Calculated properties

Within r2SCAN+rVV10, the reaction H(g) → H(surface) on initially clean Ni(100) after adsorption of 4.2 H atoms per nm² (0.96 nm² surface cell) (remark: this method missed its lab check; a rebuilt layer, which a real surface needn't reach) is found to have a mean energy of reaction for building up this coverage from zero of -2.96 eV.

Within RPA@PBEsol//r2SCAN+rVV10, the reaction HCl(g) → HCl(surface, split or whole) on hydroxylated wurtzite ZnO(0001), with 5.6 bridging OH per nm², after adsorbing 7.4 HCl per nm² (1.08 nm² cell) (remark: not checked against measurements; a rebuilt layer, which a real surface needn't reach; the polar slab has an unscreened field) is found to have a mean energy of reaction for building up this coverage from zero of -1.42 eV.

The reaction 1/2 Cl2(g) → Cl(surface) on initially clean Si(100)-p(2×2) with buckled dimers after adsorption of 10.2 Cl atoms per nm² (1.18 nm² surface cell) was studied in rev-vdW-DF2//r2SCAN+rVV10 (remark: r2SCAN+rVV10 missed its lab check on metals; a rebuilt layer, which a real surface needn't reach), where its mean energy of reaction for building up this coverage from zero equals -2.18 eV and its avg. reaction energy, initial coverage 8.5 nm⁻², final coverage as stated equals -1.73 eV.

Within r2SCAN+rVV10, the reaction N(surface) + O2(g) → 2 O(surface) + 1/2 N2(g) on originally bare TiN(100) in which 8.4 N per nm² were replaced by 2 O apiece (0.71 nm² surface cell) (remark: not checked against measurements; a rebuilt layer, which a real surface needn't reach) is found to have a mean energy of reaction for building up this coverage from zero of -6.33 eV.